First-principles data

Compound, Space group, Functional, Result
Ti3GeO8, C222, HSE, "calculated smallest direct band-gap energy E_g,dir 4.07 eV; calculated density 4.29 g/cm³; formation energy ΔE_cp relative to the most competing phases 27 meV/atom"
imiterite (Ag2HgS2), P21/c, HSE, "calculated smallest direct band-gap energy E_g,dir 1.44 eV"